First-principles data

anatase TiO2 with 6 Hf for Ti in 8 formula units, one quasi-random cell, stress-free by DFT (PBEsol) (remark: the same calculation in r2SCAN+rVV10 missed its lab check; these methods wrongly put other TiO2 phases below rutile) -> energy relative to the rutile phase -53.8 meV per formula unit
a-In–Ga–Zn–O with cation ratio In:Ga:Zn = 2:3:1, O atom (bonded to 2 In and 1 Ga; 2.00 Å from the defect) at an O vacancy holding two H (charge +2; as one H on metal and a hydroxyl; the missing O was bonded to 2 In, 1 Ga and 1 Zn; nearest metals Ga at 1.8 Å, In at 2.2 Å, Zn at 2.5 Å, In at 2.5 Å and In at 3.6 Å) by r2SCAN meta-GGA (remark: such values missed their lab check; a learned potential made the glass) -> quadrupole coupling C_Q of ¹⁷O 5.08 MHz, field-gradient asymmetry η 0.42